Calculated properties

compound	case	functional	remark	result
reduced-density amorphous InGaZnO<sub>4</sub> (ρ = 5.24 g cm⁻³)	O atom (bonded to 1 In, 1 Ga and 1 Zn; 3.73 Å from the defect) at an O vacancy (charge +2; the missing O was bonded to 2 Ga and 1 Zn; nearest metals Ga at 2.2 Å, Zn at 2.3 Å, Ga at 2.6 Å, Zn at 3.0 Å and Ga at 3.3 Å)	DFT (r2SCAN)	such values missed their lab check; a learned potential made the glass; the structure isn't a minimum in HSE06; includes a lasting rearrangement of the glass	¹⁷O NMR quadrupolar coupling parameter C_Q 5.43 MHz; electric-field-gradient (EFG) asymmetry η 0.47
OH-terminated α-cristobalite SiO<sub>2</sub>(101) with 4.9 OH nm⁻² as single silanols	reaction O-SiHCl2* + H → O-SiHCl* + HCl (ligand's removal by a hydrogen atom; following O-H* + SiHCl3 → O-SiHCl2* + HCl; the grafted Si is bonded to one O of the surface), simulation box cross-sectional area: 1.63 nm2	HSE06-D3(BJ)//r²SCAN+rVV10	-	vacuum-aligned lowest empty level of the slab after reaction and purge of any gaseous product -3.15 eV